First-principles data

Calculations on an interstitial H atom near the interface of HfO$_2$ with GaAs(110) (1.9 Å into the GaAs from interface 2, the lower (110) face of GaAs against HfO2, bonded to 1 As + 1 Ga at charge +1, bonded to 1 Ga at charge -1) with HISS (remark: one site in one model; includes a wider rearrangement of the stack; not converged with the cell's size; its depth differs with its charge; the same calculation in HSE06 missed its lab check) yield an effective correlation energy U_eff at charge state 0 of -1.05 eV.

Calculations on O interstitial near the amorphous HfO$_2$/amorphous In$_2$O$_3$ interface (in In$_2$O$_3$ (amorphous), d = 1.0 Å from interface 1, bonded neighbours 1 Hf + 2 In and 2 Hf + 2 In in charge states +2 and -2, respectively) with TASK (remark: one site in one model; the defect moves or rebonds away from this site; not converged with the cell's size; the same calculation in HSE06 missed its lab check) yield an effective correlation energy U_eff at charge state +1 of -0.65 eV.

Calculations on vacant Ga site near the interface of pseudomorphic Al$_{0.5}$Ga$_{0.5}$N on GaN(0001) (1.0 Å from interface 2 into the Al$_{0.5}$Ga$_{0.5}$N facing the N-polar (000-1) face of GaN, bonded to 4 N) with HISS (remark: one site in one model; the defect moves or rebonds away from this site; a broken-symmetry spin state; the same calculation in HSE06 missed its lab check) yield an effective correlation energy U_eff at charge state +2 of -1.23 eV and an effective correlation energy U_eff at charge state +1 of 1.30 eV.

Calculations on interstitial H near the interface of Al2SiO5 on GaN(0001) (5.0 Å into the amorphous Al2SiO5 from interface 1, the Ga face, (0001), of GaN against Al2SiO5, bonded to 1 O at charge +1, bonded to 1 Si at charge -1) with HISS (remark: one site in one model; the H stays a proton, with its electrons on the stack's own atoms; the same calculation in HSE06 missed its lab check) yield an effective correlation energy U_eff at charge state 0 of -4.50 eV.

With HSE06+D3(BJ), we obtain for an S vacancy near the interface of amorphous SiO2 on monolayer MoS2 (1.5 Å into the monolayer MoS2 from interface 1, at a site bonded to 3 Mo) (remark: one site in one model; a nearby site is lower; a lower state of another sort isn't counted; includes a wider rearrangement of the stack; not converged with the cell's size; a broken-symmetry spin state; this method missed its lab check) an effective correlation energy U_eff at charge state -1 of 0.68 eV.

With HISS, we obtain for near-interfacial interstitial C in a stack of nitrided SiO$_2$ on the polar faces of 4H-SiC (0.6 Å into the amorphous SiO2 from interface 2, the C face, (000-1), of 4H-SiC against nitrided SiO2, bonded to 1 C + 3 Si at charge +2, bonded to 1 C + 2 Si at charge -4) (remark: one site in one model; includes a wider rearrangement of the stack; the defect moves or rebonds away from this site; its depth differs with its charge; the same calculation in HSE06 missed its lab check) an effective correlation energy U_eff at charge state 0 of 3.02 eV.

Calculations on a molecule of O$_2$ occupying an interstice in an amorphous oxide of In and Ga in the atomic ratio 1:5 (located by a void, where at net charge 0 it sits as triplet molecular O$_2$, one end forming a 2.55 Å In–O bond and the other O free of metal bonds) with HISS (remark: a learned potential made the glass; not checked against measurements, and a related check on crystals missed; one site in one model; includes a lasting rearrangement of the glass) yield an effective electron correlation energy (U) of 0.36 eV.

Calculations on an O vacancy near the interface of an amorphous Al$_2$O$_3$ layer on a WSe$_2$ monolayer (interface 2, depth 2.5 Å into a-Al$_2$O$_3$, 3 aluminum neighbors) with TASK (remark: one site in one model; not converged with the cell's size; a lower structure may be missing; the same calculation in HSE06 missed its lab check) yield an effective correlation energy U_eff at charge state +1 of -0.89 eV.

With DFT-r2SCAN, we obtain for a single In vacancy near where Al$_2$O$_3$ meets the As-terminated (001) face of In$_{0.5}$Ga$_{0.5}$As (8.4 Å deep in In$_{0.5}$Ga$_{0.5}$As at the lower interface 2, As-terminated In$_{0.5}$Ga$_{0.5}$As(001)/Al$_2$O$_3$, 4 As neighbours) (remark: one site in one model; a broken-symmetry spin state; the same calculation in HSE06 missed its lab check) an effective correlation energy U_eff at charge state -2 of 0.25 eV.

With HISS, we obtain for near-interface V_Si in a SiO$_2$/Si$_{0.75}$Ge$_{0.25}$(110) stack (Si$_{0.75}$Ge$_{0.25}$ strained to Si) (Si$_{0.75}$Ge$_{0.25}$ side of interface 2, d = 6.5 Å, NN = 2 Ge + 2 Si) (remark: one site in one model; a nearby site is lower; a lower state of another sort isn't counted; the defect moves or rebonds away from this site; the same calculation in HSE06 missed its lab check) an effective correlation energy U_eff at charge state -2 of 0.16 eV.

Calculations on near-interface N_O in an a-Al$_2$O$_3$/a-InGaZnO$_4$ stack (interface 2, depth 2.6 Å into a-Al$_2$O$_3$, 2 aluminum neighbors) with DFT-r2SCAN (remark: one site in one model; not converged with the cell's size; its depth differs with its charge; the same calculation in HSE06 missed its lab check) yield an effective correlation energy U_eff at charge state +1 of 0.48 eV.

With TASK, we obtain for near-interface W_Ga in an a-HfO$_2$/a-InGa$_3$Zn$_2$O$_8$ stack (interface 2, depth 0.9 Å into a-InGa$_3$Zn$_2$O$_8$, 4 oxygen neighbors) (remark: one site in one model; includes a wider rearrangement of the stack) an effective correlation energy U_eff at charge state +1 of -0.41 eV.

With DFT-r2SCAN, we obtain for O interstitial near the amorphous HfO$_2$/amorphous InGaZn$_4$O$_7$ interface (interface 2, 0.3 Å deep in a-HfO$_2$, charge +2 bonded to 1 O, charge -2 bonded to 1 Hf + 1 In + 1 Zn) (remark: one site in one model; includes a wider rearrangement of the stack; the defect moves or rebonds away from this site; not converged with the cell's size; the same calculation in HSE06 missed its lab check) an effective correlation energy U_eff at charge state -1 of -0.26 eV.

With TASK, we obtain for an O vacancy near the interface of orthorhombic HfO$_2$(100) on amorphous SiO$_2$ (at a depth of 0.7 Å inside the orthorhombic HfO$_2$, measured from interface 1, with 2 Hf nearest neighbours) (remark: one site in one model; a lower state of another sort isn't counted; the same calculation in HSE06 missed its lab check) an effective correlation energy U_eff at charge state +1 of 0.58 eV.

Calculations on an O vacancy near the interface of amorphous ZrO2 on amorphous SiO2 (5.7 Å into the amorphous ZrO2 from interface 2, at a site bonded to 3 Zr) with DFT-HSE06 (remark: one site in one model; this method missed its lab check) yield an effective correlation energy U_eff at charge state 0 of 1.14 eV and an effective correlation energy U_eff at charge state -1 of 0.12 eV.

Calculations on N on O's site near the interface of SiO2 on the polar faces of Al0.25Ga0.75N (5.6 Å into the amorphous SiO2 from interface 1, the metal face, (0001), of Al0.25Ga0.75N against SiO2, at a site bonded to 2 Si) with TASK (remark: one site in one model; the same calculation in HSE06 missed its lab check) yield an effective correlation energy U_eff at charge state 0 of 1.96 eV.